WC predicts that GaAgV<sub>4</sub>C<sub>2</sub> in P-6m2 has a computed E<sub>g</sub> of 0.00 eV.